{"formula": "BaLaPd2P2", "sg": "P-3m1", "case": "-3.6% biaxial strain in the (0001) plane, other dimensions held", "xc": "SG4", "DOS within ~0.2 eV of EF [states/eV per atom]": 0.274, "E(ε) − E(0) [meV atom⁻¹]": 51.06, "⟨σ∥⟩ (tension positive) [GPa]": -11.23}
{"formula": "NiPd3", "sg": "P4/nmm", "xc": "DFT (PBEsol)", "DOS within ~0.2 eV of EF [states/eV per atom]": 1.762, "spin polarization ratio near the Fermi energy [%]": -35.05, "highest spin magnetic moment among all atomic sites [Bohr magnetons]": 0.758, "orbital magnetic moment μL of the most magnetic species [Bohr magnetons]": 0.068}
{"formula": "molybdenum triboride", "sg": "R-3m", "xc": "DFT (PBEsol)", "DOS within ~0.2 eV of EF [states/eV per atom]": 0.259}
{"formula": "Mn2Ir", "sg": "C2/m", "case": "at 9 gigapascals", "xc": "BEEF-vdW", "DOS within ~0.2 eV of EF [states/eV per atom]": 0.999}